Calculated properties

InAgS2 in Pna21; HSE06; ΔHf -0.56 eV/atom
NiPd4Co5 in P3m1; r2SCAN; ΔHf 0.06 eV/atom
AgAuSc in I4mm; HSE06 (remark: doubtful: it includes the strain energy of another functional's geometry); ΔHf -0.62 eV/atom
Ba3As2Bi in P-62m; PET-OMAD-S (machine-learned potential); ΔHf -0.97 eV/atom
Bi2IrZr6 in P-62m; r2SCAN; ΔHf -0.59 eV/atom
AuFeSb4 in P21/c; HSE06 (remark: doubtful: it includes the strain energy of another functional's geometry); ΔHf 0.16 eV/atom
SnInCo in P4/mbm; r2SCAN; ΔHf 0.07 eV/atom
Hf2TiSiGe in Pmc21; optB88-vdW; ΔHf -0.67 eV/atom
CuK2BrCl6 in I4/mmm; r2SCAN; ΔHf -1.13 eV/atom
Bi2Se2Te in R3m; PET-OMat-S+D3(BJ) (machine-learned potential); ΔHf -0.35 eV/atom; vs measured: Bi2Se2Te (R-3m): formation enthalpy -128 kJ/mol
hexagonal U3O8; MACE-MPA-0 (machine-learned potential); ΔHf -3.39 eV/atom; vs measured: U3O8 (Amm2): formation enthalpy -854.4 kcal/mol (298 K, combustion calorimetry)
In6AlGaAs6P2 in I4/mmm; r2SCAN; ΔHf -0.12 eV/atom
AlGaSb2 in Pmn21; HSE06; ΔHf -0.26 eV/atom
BiSnAg in R-3m; PBEsol; ΔHf 0.06 eV/atom
Sn2Ge7Si3 in Cm; BLYP (remark: doubtful: it includes the strain energy of another functional's geometry); ΔHf 0.16 eV/atom
PtVTi2 in Ama2; r2SCAN; ΔHf -0.64 eV/atom